{"formula": "orthorhombic lead hexafluorozirconate(110) slab", "sg": "Cmme, no. 67", "case": "12.5 Å thick", "xc": "HSE", "ionization potential [eV]": 9.50}
{"formula": "orthorhombic tungsten diphosphide", "sg": "Cmc2₁, no. 36", "case": "Rh-for-W substitution (Rh_W), sublattice concentration 1/12", "xc": "HSE", "substitution energy [eV]": 0.41}